DFT results

| crystal | symmetry | system | functional | remark | result |
|---|---|---|---|---|---|
| Sb8Se3 | C2/m | Te_Se (3-fold site), 1 of 9 replaced | rVV10 | - | substitution energy 0.2 eV |
| RuSc2Zn2 | I4/mmm | - | DFT-PBEsol | - | theoretical band gap 0.0 eV |
| Mg2Hg2SeS3 | Pm | - | DFT-r2SCAN | - | shear modulus (Hill average) 17.11 GPa; Young's modulus (Hill average) 46.60 GPa; energy of mixing from MgHgSe2 and MgHgS2 in the Pmn21 structure 14.94 meV/atom; Poisson's ratio (Hill average) 0.362; longitudinal speed of sound in a polycrystal 3.913 km/s; transverse speed of sound in a polycrystal 1.821 km/s |
| AlCCrTa | P-6m2 | - | DFT-PBEsol | - | net moment 0.1 μB/atom |
| Al4In2N3P3 | P3m1 | Ge_Al (site 4 of 4), 1 of 12 replaced | DFT (LDA) | - | theoretical gap between filled and empty levels 0.000 eV |
| C3NbTaW2 | R3m | Si_C (site 3 of 3), 1 of 12 replaced | rev-vdW-DF2 | doubtful: it includes the strain energy of another functional's geometry | substitution energy 3.3 eV |
| In5Ti2 | P4/mbm | Zr_Ti, 1 of 8 replaced | BLYP | - | density of states within about 0.4 eV of the Fermi level 0.680 states/eV per atom |
| CoSiTi | P-62m | - | DFT-r2SCAN | - | lattice constant a 5.975 Å; lattice constant c 3.702 Å; density 5.869 g/cm³; mean distance to the nearest neighbour 2.399 Å; mean distance from Co to its 12 nearest neighbours 2.614 Å |
| Cd2SSe2Zn | P3m1 | neutral V_Se (site 2 of 4), 36-atom supercell, referenced to the pure elements | r2SCAN+D3(BJ)-ATM | - | defect formation energy 2.6 eV |
| SrAgZnSi2 | I-4m2 | Li substituting for Zn, 1 in 5 | DFT-r2SCAN | - | substitution energy -0.3 eV |
| CoH3Sc | Cmcm | (100) surface, slab thickness = 6.9 Å | DFT-PBEsol | - | surface energy 1.8 J/m2 |
| Ge2SSe7Sn2 | Pm | - | HSE06+D3(BJ) | - | theoretical widest gap near the Fermi level 0.765 eV; theoretical gap between filled and empty levels 0.765 eV |
| B2Nb5P | I4/mcm | Se_P, 25% Se-doped | DFT-HSE06 | - | density of states within about 0.4 eV of the Fermi level 0.231 states/eV per atom |
| AgCoF4 | Cmmm | (010) surface, slab thickness = 14.5 Å | PBEsol+U | not the ground state | ionization energy 7.2 eV |
| WAs2 | C2/m | Y substituting for W, 1 in 12 | DFT-HSE06 | - | density of states within about 0.4 eV of the Fermi level 0.268 states/eV per atom |
| Ti2TaCo7Pt2 | P2/m | Cu substituting for Co (next to 8 Co, 2 Ta and 2 Ti), 1 in 14 | SevenNet-l3i5 (machine-learned potential) | - | substitution energy 0.6 eV |